Simulation summary

Crystal, Space group, System, Method, Remark, Result
ordered Sn2Ge0.5Si0.5C, "Pm, monoclinic", -, DFT-HSE06, -, theoretical energy gap 0.00 eV
CuGe2P3, "Cc, monoclinic", "(010) surface plane, 17.0 Å thick film", r²SCAN+D3(BJ)-ATM, -, surface energy γ 1.06 J/m^2
ordered Cs0.5K0.5NaSe, "P4mm, tetragonal", -, DFT-r2SCAN, -, conduction-band effective mass 0.28 m₀
AgInHfS3 (silver indium hafnium sulfide), "Cmcm, orthorhombic", "(110) surface plane, 7.0 Å thick film", BLYP, doubtful: it includes the strain energy of another functional's geometry, surface energy γ 0.27 J/m^2
ordered Rb0.5K0.5NaSe, "P4mm, tetragonal", -, DFT-HSE06, -, theoretical energy gap 2.91 eV
Mn2Co3Ge (manganese cobalt germanide), "P-3m1, trigonal", -, PET-OMat-S (machine-learned potential), -, bulk modulus B_0 201 GPa
TiRuTaVO8, "Imm2, orthorhombic", -, DFT-PBEsol, -, density of states within about 0.4 eV of the Fermi energy 0.384 states/eV per atom; highest Gamma-point phonon wavenumber of the calculated cell 755.9 cm^-1; largest local magnetic moment (spin contribution) 0.419 μ_B
LaZn5Ga2, Immm, "Al substituting for Ga, 1 in 8", DFT-r2SCAN, -, substitution energy E_sub 0.28 eV
TiTa6Nb2 intermetallic, "P-3m1, trigonal", -, DFT-PBEsol, -, density of states within about 0.2 eV of the Fermi energy 1.389 states/eV per atom
VSnS4 (vanadium tin sulfide), "C2/m, monoclinic", "two-dimensional structure, 1 monolayer", DFT (LDA), -, density of states within about 0.2 eV of the Fermi energy 0.399 states/eV per atom; spin polarization around the Fermi energy 57.52 %; largest local magnetic moment (spin contribution) 0.834 μ_B
ZnVF5 (zinc vanadium fluoride), "C2/c, monoclinic", "neutral fluorine vacancy (Vac_F) (site 2 of 3), periodic cell with 28 atoms", optB88-vdW, -, theoretical widest DOS gap near the Fermi level E_F 0.580 eV; theoretical occupied-unoccupied gap 0.022 eV
ordered Sn0.5Ge0.5SSe, "P21/m, monoclinic", "two-dimensional structure, 3-layer", EV93, -, theoretical energy gap 0.74 eV
AlAsSiS, P3m1, -, HSE06+D3, -, unit-cell parameter a 3.628 angstrom; c-axis lattice parameter 8.018 angstrom; ρ 2.945 g/cm3; mean nearest-neighbor separation 2.338 angstrom; average spacing between adjacent layers 8.018 angstrom
Al2Cu intermetallic, -, "(010) slab, ~8 Å slab cut parallel to {110} of the cubic parent structure, with Ru occupying the outermost Cu sites", HISS+SOC, -, WF 4.38 eV
PdNi3In6 intermetallic, "P3m1, trigonal", "(11-20) surface plane, 8.8 Å thick film", DFT-r2SCAN, -, mean nearest-neighbor separation 2.618 angstrom; slab thickness between the outermost nuclei 7.017 angstrom; minimum interatomic distance 2.553 angstrom
ordered Rb0.6Li0.4I, "Immm, orthorhombic", "(010) surface plane, 12.2 Å thick film", r²SCAN+D3(BJ)-ATM, -, valence band maximum below the vacuum level 5.57 eV
ordered In0.8Al0.2N, "I-4m2, tetragonal", "(100) surface plane, 5.1 Å thick film", PBEsol+D3(BJ), "doubtful: the cells may differ in a second way, such as a distortion that only some of them made, so their differences needn't come from the stated change", electron affinity (EA) 4.64 eV
Fe2IrRh6, C2/m, "(001) surface, 6.4 Å film", DFT-r2SCAN, -, mean nearest-neighbor separation 2.625 angstrom; slab thickness between the outermost nuclei 4.400 angstrom; minimum interatomic distance 2.597 angstrom
Cu2MnSiS4, I-42m, "(100) surface, 10.6 Å film", DFT-HSE06, doubtful: it includes the strain energy of another functional's geometry, surface energy γ 1.06 J/m^2
MgInF5, C2/c, -, r²SCAN+rVV10, -, theoretical widest DOS gap near the Fermi level E_F 5.612 eV; theoretical occupied-unoccupied gap 5.612 eV
CaYTeSe, "R3m, rhombohedral", "(11-20) surface plane, 8.4 Å thick film", DFT-HSE06, -, density of states within about 0.2 eV of the Fermi energy 0.472 states/eV per atom
Ca3YPd4 intermetallic, "P4/mmm, tetragonal", -, DFT-r2SCAN, -, V/N 21.6 A^3/atom
ordered Cd0.25Zn0.75S0.5Te0.5, "P3m1, trigonal", "selenium substituting for tellurium (SeTe) (site 1 of 2), 1 in every 8 substituted", PET-OMat-S (machine-learned potential), -, substitution energy E_sub -0.52 eV
MgSc2Ni intermetallic, "P4/mmm, tetragonal", "lead substituting for magnesium (PbMg), 1 in every 8 substituted", DFT-r2SCAN, -, density of states within about 0.4 eV of the Fermi energy 0.684 states/eV per atom